{"compound": "SiO2(101) (α-cristobalite, 4.9 single silanols/nm²)", "system": "band of the C-C stretch of CH3 bonded to C (mixed with the antisymmetric N-C stretch of CH2 bonded to C and N; the highest in wavenumber of 3 such; one mode per cell) at the reacting site after the step O-H* + SiMe3(NEt2) → O-SiMe2(NEt2)* + CH4, 1.6 nm² supercell", "method": "rev-vdW-DF2", "remark": "such values missed their lab check in r2SCAN+rVV10; the product may have lower forms", "ω_harm [cm⁻¹]": 1050}